Simulation summary

compound  functional  remark  Δ‡H at 298 K (one step) [kJ/mol]
the gas-phase reaction As(NEt2)3 → As(NHEt)(NEt2)2 + C2H4  r²SCAN-D4//PBE0-D3(BJ)  not checked against measurements  251.1